4L-WS2 (AbA CaC AcA CbC), sites lettered from the bottom, anions in capitals by r2SCAN+rVV10 => vertical distance between the adjacent surface atomic planes of layers 1 and 2, counted from the bottom 3.130 Å, vertical distance between the adjacent surface atomic planes of layers 2 and 3, counted from the bottom 3.129 Å, vertical distance between the adjacent surface atomic planes of layers 3 and 4, counted from the bottom 3.130 Å
7-ML MoSe2 with AbA/BcB/CaC/AbA/BcB/CaC/AbA interlayer registry, sites lettered from the bottom, anions in capitals by LDA (remark: not checked against measurements) => vertical distance between the adjacent surface atomic planes of layers 1 and 2, counted from the bottom 3.040 Å, vertical distance between the adjacent surface atomic planes of layers 2 and 3, counted from the bottom 3.043 Å, vertical distance between the adjacent surface atomic planes of layers 3 and 4, counted from the bottom 3.043 Å, vertical distance between the adjacent surface atomic planes of layers 4 and 5, counted from the bottom 3.043 Å, vertical distance between the adjacent surface atomic planes of layers 5 and 6, counted from the bottom 3.043 Å, vertical distance between the adjacent surface atomic planes of layers 6 and 7, counted from the bottom 3.041 Å
5-layer stack of MoS2 in AbA BcB CaC BcB AbA stacking, sites lettered from the bottom, anions in capitals by optB86b-vdW (remark: not checked against measurements) => vertical distance between the adjacent surface atomic planes of layers 1 and 2, counted from the bottom 3.034 Å, vertical distance between the adjacent surface atomic planes of layers 2 and 3, counted from the bottom 3.033 Å, vertical distance between the adjacent surface atomic planes of layers 3 and 4, counted from the bottom 3.033 Å, vertical distance between the adjacent surface atomic planes of layers 4 and 5, counted from the bottom 3.034 Å
parallel-stacked 6-layer WSe2 with an AbA BcB AbA BcB AbA BcB sequence, sites lettered from the bottom, anions in capitals by rev-vdW-DF2 (remark: not checked against measurements) => vertical distance between the adjacent surface atomic planes of layers 1 and 2, counted from the bottom 3.183 Å, vertical distance between the adjacent surface atomic planes of layers 2 and 3, counted from the bottom 3.183 Å, vertical distance between the adjacent surface atomic planes of layers 3 and 4, counted from the bottom 3.185 Å, vertical distance between the adjacent surface atomic planes of layers 4 and 5, counted from the bottom 3.183 Å, vertical distance between the adjacent surface atomic planes of layers 5 and 6, counted from the bottom 3.185 Å
3-layer stack of BN in Ab Bc Ab stacking, sites lettered from the bottom, anions in capitals by optB86b-vdW (remark: not checked against measurements) => vertical distance between the adjacent surface atomic planes of layers 1 and 2, counted from the bottom 3.259 Å, vertical distance between the adjacent surface atomic planes of layers 2 and 3, counted from the bottom 3.259 Å
a stack of MoS2, MoS2 and WS2 (bottom to top) in AbA CaC AcA stacking, sites lettered from the bottom, anions in capitals, strained to a common lattice by LDA (remark: not checked against measurements) => vertical distance between the adjacent surface atomic planes of layers 1 and 2, counted from the bottom 2.894 Å, vertical distance between the adjacent surface atomic planes of layers 2 and 3, counted from the bottom 2.936 Å